Q: What does r2SCAN+rVV10 give for a surface Hf atom (bonded to 4 O, and to S of the adsorbate; 0.8 Å below the adsorbate-free surface's top heavy atom) beside reacted H2S (split into SH (on Hf) and H (on O)) on pristine monoclinic HfO2(001) (coverage 0.95 per nm²) (remark: the surface is metastable, as it has a lower form; other products may be lower)?
A: The shortest Hf–O bond length is 1.91 Å, the max. Hf-O bond distance is 2.17 Å and the hafnium–sulfur bond distance to the adsorbate is 2.51 Å.